Computed values

| Crystal | Functional | Remark | Electronic energy change of the reaction, ΔE [eV] | Gibbs reaction energy at 200 °C, all gases at 1 bar each [eV] | Gibbs reaction energy at 300 °C, all gases at 1 bar each [eV] | Gibbs reaction energy at 400 °C, all gases at 1 bar each [eV] |
|---|---|---|---|---|---|---|
| reaction WOCl4(g) + 5/2 Si2H6(g) → WSi2(s) + 2 SiCl2(g) + SiO(g) + 15/2 H2(g) | r2SCAN+rVV10//rev-vdW-DF2 | this method missed its lab check, putting depositions too far uphill | 1.47 | -2.82 | -3.63 | -4.44 |